DFT results

With r2SCAN+rVV10, we obtain for a cluster of 6 Zn atoms on Ru(0001) precovered with 0.25 ML of O at hcp sites in a (2×2) pattern (lowest in energy among the heaped or upright isomers) (remark: the slab's magnetism may be an artefact) a shortest Zn-Zn distance within the cluster of 2.51 Å, a shortest distance to a surface O atom of 2.13 Å, a net Bader charge on the cluster of 1.32 e, a net Hirshfeld spin moment on the cluster of 0.0 μB and an adhesion energy against the free cluster frozen in this shape (positive if bound) of 8.59 eV.

Calculations on Zn_6/ML-MoTe₂ (ML = monolayer) (lowest in energy among the heaped or upright isomers) with r2SCAN+rVV10 yield a shortest Zn-Zn distance within the cluster of 2.52 Å, a shortest distance to a surface Te atom of 3.01 Å, a net Bader charge on the cluster of 0.23 e, a net Hirshfeld spin moment on the cluster of 0.0 μB and an adhesion energy against the free cluster frozen in this shape (positive if bound) of 1.36 eV.

With r2SCAN+rVV10, we obtain for Zn6 cluster adsorbed on clean GaN(10-10) (lowest in energy among the flat-lying isomers) a shortest Zn-Zn distance within the cluster of 2.38 Å, a shortest distance to a surface N atom of 1.98 Å, a net Bader charge on the cluster of 1.50 e, a net Hirshfeld spin moment on the cluster of 0.0 μB and an adhesion energy against the free cluster frozen in this shape (positive if bound) of 7.67 eV.

With PBEsol, we obtain for 5-atom Zn cluster on the Ti(0001) surface (lowest in energy among the heaped or upright isomers) (remark: the program warned about an electronic state; the slab's magnetism may be an artefact; the heaped form may be barely stable, or a saddle) a shortest Zn-Zn distance within the cluster of 2.48 Å, a shortest distance to a surface Ti atom of 2.53 Å, a net Hirshfeld spin moment on the cluster of 0.0 μB and an adhesion energy against the free cluster frozen in this shape (positive if bound) of 7.65 eV.